DFT results

C on O's site near the interface of amorphous SiO2 on amorphous InGaZnO4 (model 2), 6.6 Å into the amorphous InGaZnO4 from interface 1 by TASK (remark: one site in one model; the glass itself may hold the carrier; includes a wider rearrangement of the stack; an unsure charge correction; the same calculation in HSE06 missed its lab check) => E$_{t}$ − E$_{v}$ (+4/-2), a-InGaZnO$_{4}$ 1.70 eV
interstitial O near the a-Al$_{2}$O$_{3}$/a-InGaZnO$_{4}$ interface, 0.8 Å into the amorphous InGaZnO4 from interface 1, bonded to 1 O at charge +2, bonded to 1 Al + 1 Ga + 1 Zn at charge -2 by r²SCAN (remark: one site in one model; a metastable level in HSE06; the glass itself may hold the carrier; includes a wider rearrangement of the stack; the defect moves or rebonds away from this site; not converged with the cell's size; the same calculation in HSE06 missed its lab check) => E$_{t}$ − E$_{v}$ (0/-1), a-InGaZnO$_{4}$ 0.55 eV, E$_{t}$ − E$_{v}$ (-1/-2), a-InGaZnO$_{4}$ 0.26 eV